Computed values

formula  symmetry  method  ΔH$_{mix}$ relative to IrRu$_8$ (I4/mmm) and CoRu$_8$ (I4/mmm) [meV/atom]
CoIrRu16  C2/m  GFN1-xTB (tight binding)  -3.568